We ran PBEsol on Hf<sub>4</sub>NbZn<sub>5</sub> (P4/mmm) (remark: doubtful: the cell is unstable against strain in DFT) and found that its elastic stiffness constant C<sub>11</sub> is 108.1 GPa, its elastic stiffness constant C<sub>12</sub> is 167.1 GPa, its elastic stiffness constant C<sub>13</sub> is 118.5 GPa, its elastic stiffness constant C<sub>33</sub> is 161.7 GPa and its elastic stiffness constant C<sub>44</sub> is 78.11 GPa.
When Cu<sub>3</sub>Si (111) (Pm-3m) (10.4 Å thick film) is calculated with LDA (remark: doubtful: it includes the strain energy of another functional's geometry), the surface energy per unit area is 1.46 J m-2.
We ran PET-OMat-S (machine-learned potential) on Zr<sub>3</sub>Ti<sub>5</sub>Au<sub>2</sub>Ag<sub>2</sub> (Imm2) and found that its mean atomic volume is 18.9 Å3/atom.
We ran r²SCAN on the point defect Cl<sub>S</sub> (site 1 of 2) in Cu<sub>2</sub>CdSiS<sub>3</sub>Se (Cm) (1 out of 12) and found that its calculated maximum gap around the Fermi energy is 0.998 eV and its calculated gap between the highest occupied and lowest unoccupied levels is 0.000 eV.